Calculated properties

formula	case	method	remark	quadrupole coupling C_Q of ¹⁷O [MHz]
amorphous indium gallium zinc oxide with an atomic ratio of In:Ga:Zn = 3:1:2	O atom (bonded to 1 In, 1 Ga and 2 Zn; 3.17 Å from the defect) at interstitial H (charge -1; as H on metal; nearest metals In at 1.9 Å, In at 2.0 Å, Zn at 2.3 Å, Zn at 2.8 Å and In at 3.2 Å)	HSE06 on r2SCAN geometries	such values missed their lab check; a learned potential made the glass; usually not the lowest form at this charge; the sign means little, as η is near 1	-2.29